{"formula": "tetragonal BTO", "case": "Cu-on-Ba substitution (Cu_Ba)", "xc": "DD-RSH-CAM", "remark": "By its imaginary polar vibration the perfect crystal would distort at 0 K, and these numbers are for the undistorted form; this method failed its lab check on such levels", "E(-1/0) - E_VBM [eV]": 3.91, "E_CBM - E(-1/0) [eV]": 0.43}
{"formula": "Cu3Tb3Sb4", "sg": "I-43d", "case": "native Sb interstitial (Sb_i)", "xc": "hybrid DFT (HSE06)", "remark": "4f levels left out", "E(0/+1) - E_VBM [eV]": 0.58, "E_CBM - E(0/+1) [eV]": 0.00}
{"formula": "NdCuS2", "sg": "P21/c", "case": "Zr on Nd's site", "xc": "DD-RSH-CAM", "remark": "further charges may be stable; 4f levels left out", "E(0/+1) - E_VBM [eV]": 1.78, "E_CBM - E(0/+1) [eV]": 0.55, "E(-1/0) - E_VBM [eV]": 2.25, "E_CBM - E(-1/0) [eV]": 0.08}
{"formula": "Al4Sb3As", "sg": "P-43m", "case": "O on As's site", "xc": "DD-RSH-CAM", "E(-1/+1) - E_VBM [eV]": 0.81, "E_CBM - E(-1/+1) [eV]": 0.66}
{"formula": "wurtzite aluminum antimonide", "case": "Sb-on-Al antisite defect (Sb_Al)", "xc": "DD-RSH-CAM", "E(+1/+2) - E_VBM [eV]": 0.42, "E(-2/0) - E_VBM [eV]": 1.53, "E_CBM - E(-2/0) [eV]": 0.17}
{"formula": "ZrPtBa2O6", "sg": "Fm-3m", "case": "Pt-on-Ba antisite defect (Pt_Ba)", "xc": "r2SCAN with HSE06 band edges", "E(0/+1) - E_VBM [eV]": 0.76}
{"formula": "MgMoO4·H2O", "sg": "P-1", "case": "interstitial H", "xc": "hybrid DFT (HSE06)", "E(0/+1) - E_VBM [eV]": 4.11, "E_CBM - E(0/+1) [eV]": 1.59, "E(-1/0) - E_VBM [eV]": 4.90, "E_CBM - E(-1/0) [eV]": 0.79}
{"formula": "Cu2CdSiSe2S2", "sg": "C2", "case": "interstitial H", "xc": "hybrid DFT (HSE06)", "E(-1/+1) - E_VBM [eV]": 1.04, "E_CBM - E(-1/+1) [eV]": 0.82}
{"formula": "rhombohedral LAO", "sg": "R-3c", "case": "F-on-O substitution adjacent to a Ca-on-La substitution (F_O–Ca_La)", "xc": "PBE0", "E(0/+1) - E_VBM [eV]": 0.51}
{"formula": "keutschite (Cu2AgAsS4)", "case": "As-on-Cu antisite defect (As_Cu)", "xc": "hybrid DFT (HSE06)", "E(-2/0) - E_VBM [eV]": 0.80, "E_CBM - E(-2/0) [eV]": 0.39}
{"formula": "SnAg2GeS4", "sg": "Pmn2_1", "case": "vacancy on the S sublattice (V_S), site multiplicity 4, Wyckoff letter b, coordinates 0.2, 0.19, 0.59", "xc": "DD-RSH-CAM", "remark": "further charges may be stable", "E(0/+2) - E_VBM [eV]": 0.36, "E_CBM - E(0/+2) [eV]": 1.98}
{"formula": "monoclinic double perovskite NbInSr2O6", "case": "vacancy on the O sublattice (V_O), atomic position 4e: 0.26, 0.73, 0.46", "xc": "DD-RSH-CAM", "E(-2/-1) - E_VBM [eV]": 5.64, "E_CBM - E(-2/-1) [eV]": 0.90}
{"formula": "altaite (lead telluride)", "case": "vacancy on the Te sublattice (V_Te)", "xc": "hybrid DFT (HSE06)", "remark": "further charges may be stable", "E(0/+2) - E_VBM [eV]": 0.77, "E_CBM - E(0/+2) [eV]": 0.38}
{"formula": "In2AlSb3", "sg": "I-4m2", "case": "Sb on In's site", "xc": "hybrid DFT (HSE06)", "E(+1/+2) - E_VBM [eV]": 0.26, "E_CBM - E(+1/+2) [eV]": 0.68, "E(0/+1) - E_VBM [eV]": 0.61, "E_CBM - E(0/+1) [eV]": 0.33}
{"formula": "zircon-type ZrSiO4", "case": "La-on-Zr substitution adjacent to a La-on-Zr substitution (La_Zr–La_Zr)", "xc": "DFT (r2SCAN)", "E(-2/0) - E_VBM [eV]": 0.29}
{"formula": "Cu3POSe3", "sg": "Cm", "case": "native Se interstitial (Se_i)", "xc": "hybrid DFT (HSE06)", "remark": "further charges may be stable", "E(-1/0) - E_VBM [eV]": 0.33, "E_CBM - E(-1/0) [eV]": 0.94, "E(-2/-1) - E_VBM [eV]": 1.14, "E_CBM - E(-2/-1) [eV]": 0.13}
{"formula": "ScY3O6", "sg": "Cmc2_1", "case": "native Y interstitial (Y_i)", "xc": "r2SCAN with HSE06 band edges", "remark": "further charges may be stable", "E(+2/+3) - E_VBM [eV]": 3.67, "E_CBM - E(+2/+3) [eV]": 1.72, "E_CBM - E(+1/+2) [eV]": 0.92}
{"formula": "Ta2Li8O9", "sg": "P-1", "case": "Ta-on-Li antisite defect (Ta_Li), site multiplicity 2, Wyckoff letter i, coordinates 0.29, 0.63, 0.05", "xc": "r2SCAN with HSE06 band edges", "remark": "further charges may be stable", "E(+2/+4) - E_VBM [eV]": 3.70, "E_CBM - E(+2/+4) [eV]": 1.86, "E_CBM - E(-1/0) [eV]": 0.25}
{"formula": "VCu3Te3S", "sg": "R3m", "case": "Mg-on-Cu substitution (Mg_Cu)", "xc": "r2SCAN with HSE06 band edges", "remark": "further charges may be stable", "E(-1/0) - E_VBM [eV]": 0.65, "E_CBM - E(-1/0) [eV]": 0.40}
{"formula": "La3Ba4F17", "sg": "P1", "case": "Mg-on-La substitution (Mg_La), 1a site at (0.34, 0.21, 0.91)", "xc": "r2SCAN with HSE06 band edges", "E(0/+1) - E_VBM [eV]": 0.43}
{"formula": "titanite-type TaAlCaO5", "case": "W-on-Ta substitution (W_Ta)", "xc": "r2SCAN with HSE06 band edges", "remark": "further charges may be stable", "E(0/+1) - E_VBM [eV]": 4.05, "E_CBM - E(0/+1) [eV]": 1.50, "E(-1/0) - E_VBM [eV]": 4.65, "E_CBM - E(-1/0) [eV]": 0.89, "E(-2/-1) - E_VBM [eV]": 5.30, "E_CBM - E(-2/-1) [eV]": 0.24}
{"formula": "amorphous La–O (40 at.% La and 60 at.% O)", "case": "Ag-on-La substitution (Ag_La), site average", "xc": "DFT (r2SCAN)", "remark": "the same calculation in HSE06 failed its lab check; a learned potential made the glass", "E(-2/-1) - E_VBM [eV]": 1.03}
{"formula": "In3Sc2YSe6", "sg": "C2/m", "case": "Zr-on-Y substitution (Zr_Y)", "xc": "DD-RSH-CAM", "E(0/+1) - E_VBM [eV]": 0.44, "E_CBM - E(0/+1) [eV]": 0.32}
{"formula": "Si2CN4", "sg": "Aea2", "case": "native Si interstitial (Si_i)", "xc": "r2SCAN with HSE06 band edges", "remark": "further charges may be stable", "E(+2/+4) - E_VBM [eV]": 0.38}